formula, symmetry, functional, result
Ca₂Pt₂Sn, #71, PET-MAD-S 1.6 (machine-learned potential), Hill-averaged shear modulus GH 36.23 GPa; Hill Young's modulus EH 93.99 GPa; isotropic Poisson ratio (VRH) 0.297; longitudinal wave velocity of the polycrystalline aggregate 3.816 km s⁻¹; isotropic aggregate VS 2.051 km s⁻¹; ΘD (elastic) 240.7 K
Ag₂CaP, #8, PET-OMat-S (machine-learned potential), Hill-averaged shear modulus GH 13.67 GPa; Hill Young's modulus EH 37.73 GPa; isotropic Poisson ratio (VRH) 0.380; longitudinal wave velocity of the polycrystalline aggregate 3.681 km s⁻¹; isotropic aggregate VS 1.618 km s⁻¹; ΘD (elastic) 191.8 K
ordered LiBaP₀.₅As₀.₅, #187, PET-OMat-S+D3(BJ) (machine-learned potential), Hill-averaged shear modulus GH 29.81 GPa; Hill Young's modulus EH 71.90 GPa; elastic stiffness c11 83.38 GPa; elastic stiffness c12 17.19 GPa; elastic stiffness c13 26.73 GPa; elastic stiffness c33 60.42 GPa
ordered Zn₀.₂₅Cd₀.₇₅S₀.₂₅Te₀.₇₅, #160, DFT (PBEsol), Hill-averaged shear modulus GH 16.62 GPa; Hill Young's modulus EH 44.55 GPa; elastic stiffness c11 72.11 GPa; elastic stiffness c12 33.77 GPa; elastic stiffness c13 31.36 GPa